DFT results

formula, symmetry, case, functional, remark, result
baddeleyite (ZrO2), -, "(V_O + V_Zr) complex, charge -1, spin 1/2, on the O site with 3 Zr at a mean 2.09 Å, about C1 symmetry, nucleus: Zr with 7 O at 2.04 to 2.28 Å, 4.55 Å from the atom with the most spin", HSE06, this charge is never the stable one, e²qQ/h (⁹¹Zr) -23.6 MHz; EFG asymmetry parameter η 0.05; atomic spin population (Voronoi partitioning) 0.000 electrons
ordered Hf0.5Zr0.5O2, No. 7, "(Al_Hf + V_O) complex, polar orthorhombic phase, Hf and Zr in alternate (001) planes, charge +2, spin 1/2, on the O site with 2 Hf and 2 Zr at a mean 2.19 Å, about C1 symmetry, nucleus: Zr with 7 O at 2.01 to 2.36 Å, 2.36 Å from the atom with the most spin", DD-PBE0 on HSE06 geometries, -, e²qQ/h (⁹¹Zr) -46.4 MHz; atomic spin population (Voronoi partitioning) -0.006 electrons
ZrSiO4, I41/amd, "vacancy of Zr, charge +1, spin 1/2, about C1 symmetry, nucleus: Zr with 8 O at 2.09 to 2.30 Å, 4.21 Å from the atom with the most spin", PBEsol on HSE06 geometries, the state is in doubt, e²qQ/h (⁹¹Zr) -26.4 MHz; atomic spin population (Voronoi partitioning) 0.000 electrons